DFT results

At the r²SCAN level, Rh₅NbZr₂ [Pbam] shows a quadrupole coupling size (Nb) of 42.2 MHz and a highest NQR line (Nb) of 6.80 MHz.

At the r2SCAN+rVV10 level, Rb2CrSe2 [Ibam] shows a quadrupole coupling size (Cr) of 16.6 MHz, a highest NQR line (Cr) of 8.34 MHz, a field gradient Vzz (Se) of -5.99 ×10²¹ V/m² and a field gradient's asymmetry (Se) of 0.99.

According to r²SCAN, SnZrSrBaO₆ [F4̄3m] has a quadrupole coupling size (O) of 2.55 MHz and a highest NQR line (O) of 0.748 MHz.

At the r²SCAN level, LaNiPdGa [R3m] shows a quadrupole coupling size (Ni) of 15.1 MHz, a highest NQR line (Ni) of 7.55 MHz, a field gradient Vzz (Pd) of 12.0 ×10²¹ V/m², a field gradient's asymmetry (Pd) of 0.00, a quadrupole coupling size (Pd) of 191 MHz and a highest NQR line (Pd) of 57.3 MHz.